MoReS3Te (Pm), sheet, 5 layers | rVV10 (remark: doubtful) | E_vac − EF 4.03 eV
Ni3InBi (P-6m2), (11-20) face, 4.3 Å film | DFT-LDA | E_vac − EF 4.32 eV
Si2C (I-4m2), (100) face, 9.7 Å film | MS0 (remark: doubtful: the k-mesh, or the interpolation on it, may be too coarse) | E_vac − EF 4.59 eV
Au3InSb2 (I4/mmm), (110) face, 8.4 Å film | HSE06 hybrid DFT | E_vac − EF 4.38 eV